compound & symmetry & system & functional & result \\
\hline
ScGa$_2$AlO$_6$ & R3 & N$_{\mathrm{O}}$ (site 2 of 2), 8.33% N-doped & LDA & net spin magnetisation per cell 1 μB; highest spin magnetic moment among all atomic sites 0.695 μB \\
GaAl3PSb2As & Pm & - & r2SCAN & mean separation ⟨d⟩ between arsenic and its 4 closest neighbors 2.473 Å; mean separation ⟨d⟩ between antimony and its 4 closest neighbors 2.644 Å \\